Calculated properties

Task: estimate the r2SCAN result for ScNb2Mn3 in P4/mmm (remark: doubtful: the run may have ended in a false, metastable or unconverged electronic or spin state).
Answer: DOS within ~0.2 eV of EF 0.685 states/eV per atom, spin polarization near EF -63.94 % and maximum atom-resolved spin moment 2.787 μB

Task: estimate the LDA result for Mn5Ni in P-62m.
Answer: DOS within ~0.2 eV of EF 1.279 states/eV per atom

Task: estimate the vdW-DF3-opt1 result for Ti2RhPdGa2 in P-6m2.
Answer: DOS within ~0.2 eV of EF 0.486 states/eV per atom

Q: What does TM give for MgMnCo2 in P4/mmm (biaxially strained by -2.25% in the (001) plane)?
A: The DOS within ~0.2 eV of EF is 0.703 states/eV per atom, the average electron speed at the Fermi level is 2.438 10⁵ m/s, the spin polarization near EF is 53.28 %, the maximum atom-resolved spin moment is 2.067 μB, the energy difference ΔE with respect to the unstrained lattice is 8.001 meV/atom and the average of the two in-plane principal stresses (tension taken as positive) is -5.298 GPa.

Q: What does r2SCAN give for BaCuAl6 in P4/mmm?
A: The DOS within ~0.2 eV of EF is 0.270 states/eV per atom.

Task: estimate the LAK result for Zr2N in P-3m1.
Answer: DOS within ~0.2 eV of EF 0.821 states/eV per atom, average electron speed at the Fermi level 2.804 10⁵ m/s and total energy with respect to the P42/mnm structure 23.99 meV/atom

Task: estimate the MS-PBEl result for Fe2In3 in P-3m1.
Answer: DOS within ~0.2 eV of EF 0.452 states/eV per atom, spin polarization near EF -47.07 % and maximum atom-resolved spin moment 2.484 μB

Q: What does LDA give for MgAuZn2Se4 in I-42m (biaxially strained by +1.2% in the (001) plane)?
A: The DOS within ~0.2 eV of EF is 0.633 states/eV per atom.

Q: What does PBEsol give for Nb5Fe in Cmmm?
A: The DOS within ~0.2 eV of EF is 0.747 states/eV per atom, the Voigt–Reuss–Hill shear modulus is 67.23 GPa, the Hill-averaged Young's modulus is 181.2 GPa, the Poisson's ratio from the Hill-averaged bulk and shear moduli is 0.347, the longitudinal wave velocity of the polycrystalline aggregate is 5.689 km s⁻¹ and the transverse sound velocity vt of the polycrystalline aggregate is 2.750 km s⁻¹.

Q: What does LDA give for MnCo2Sn3 in Cmmm?
A: The DOS within ~0.2 eV of EF is 0.716 states/eV per atom, the spin polarization near EF is -12.99 % and the maximum atom-resolved spin moment is 2.599 μB.

Q: What does SOGGA give for TaAlSi in Fdd2?
A: The DOS within ~0.2 eV of EF is 0.309 states/eV per atom.

Task: estimate the LDA result for Ag2In in Immm.
Answer: DOS within ~0.2 eV of EF 0.273 states/eV per atom

Task: estimate the optPBE-vdW result for La3In2Si in P-3m1.
Answer: DOS within ~0.2 eV of EF 0.539 states/eV per atom

Q: What does WC give for Sc2FeCuCo4C2 in I4/mmm?
A: The DOS within ~0.2 eV of EF is 0.614 states/eV per atom.

Q: What does PBEsol give for Ta5Re in P4/mmm?
A: The DOS within ~0.2 eV of EF is 0.824 states/eV per atom, the Voigt–Reuss–Hill shear modulus is 94.33 GPa, the Hill-averaged Young's modulus is 249.4 GPa, the second-order elastic constant C11 is 363.8 GPa, the second-order elastic constant C12 is 172.0 GPa and the second-order elastic constant C13 is 178.7 GPa.

Task: estimate the SCAN result for WMo2 in Cmcm.
Answer: DOS within ~0.2 eV of EF 0.498 states/eV per atom